Calculated properties

Compound  System  Theory  Remark  Quadrupole coupling C_Q of ¹⁷O [MHz]  Field-gradient asymmetry η
amorphous In-Ga-Zn oxide (In:Ga:Zn = 1:3:6)  O atom (bonded to 2 Ga and 1 Zn; 3.72 Å from the defect) at interstitial H (charge +1; as a hydroxyl; nearest metals Zn at 2.3 Å, Zn at 2.4 Å, Zn at 2.5 Å, Ga at 2.8 Å and Zn at 2.8 Å)  r²SCAN  such values missed their lab check; a learned potential made the glass  4.99  0.65